Compound, Symmetry, Theory, Nearest neighbours (Au–Au) [Å], Nearest neighbours (Sr–Au) [Å]
Sr3Au4, R-3, r2SCAN meta-GGA, 3.05, 3.07